Simulation summary

When VWS₂Te₂ (space group No. 156) is calculated with rVV10, the magnetic moment is 0.13 μB per atom. We ran HSE06 on L12-ordered AuNi₃ (on the lattice of AuCu3) and found that its magnetic moment is 0.64 μB per atom. Experimentally, unstrained Ni0.75Au0.25 (alloy, Fm-3m) has a saturation moment per atom of 0.32 μB (quenched solid solution, from saturation magnetisation extrapolated to 0 K).